gas-phase dissociative ionization e⁻ + TeH(OtBu) → TeH + OtBu⁺ (rearranged) + 2 e⁻ by r2SCAN-D4//ωB97X-D3(BJ) (remark: not checked against measurements) -> thermochemical threshold E_th(0 K) 7.85 eV
beta-silicon nitride, C_Si-C_Si associate, spin magnetic moments of 0 and 1 μB in charge states 0 and -1, respectively, metastable in charge state 0 by DD-r2SCAN + one-dimensional multiphonon theory with HSE06 coupling (remark: one charge is never the lowest (negative U); the pair isn't bound at some charges; other routes probably dominate; such values missed their lab check badly, and real capture can be far faster) -> direct nonradiative multiphonon hole capture cross section at T = 300 K, initial charge state -1 1.3e-21 cm²
OH-terminated amorphous InGaZnO₄ (6.9 OH nm⁻²), band of the O-H stretch of OH bonded to Ga and In (one mode per cell) at the reacting site before the step O-SiH2(NEt2)* + H2O → O-SiH2(OH)* + HNEt2 (earlier: SiH2(NEt2)2 binds at O-H and loses NEt2 as HNEt2), computational cell 1.2 nm² in area by r2SCAN+rVV10 (remark: one small patch, and a learned potential made the glass) -> d_avg of the bonds involved in the stretching mode 0.962 Å, Cartesian harmonic force constant k coupling the two atoms along their bond 50.0 eV/Å²
amorphous InZnO_x (In/Zn = 5/1), O atom (bonded to 3 In and 1 Zn at 1.99 to 2.37 Å) (the lower in coupling of 2 such), non-defective cell, melt-quench realization 6 by r2SCAN with semicore states (remark: such values missed their lab check; a learned potential made the glass) -> ¹⁷O NMR quadrupolar coupling parameter C_Q -2.57 MHz